cubic indium sesquioxide, molybdenum substituting for indium paired with an indium monovacancy, charge +1, spin 1/2, on the In site with 6 O at a mean 2.18 Å and the In site with 6 O at a mean 2.19 Å, about C1 symmetry, nucleus: In with 6 O at 2.11 to 2.22 Å, 2.16 Å from the atom with the most spin by HSE06 (remark: this charge is never the stable one; the isotropic part lacks core polarization) → A(¹¹⁵In) principal value (smallest in magnitude) -120 MHz, indium-115 hyperfine tensor eigenvalue with the second-largest absolute value -123 MHz, A(¹¹⁵In) principal value (largest in magnitude) -128 MHz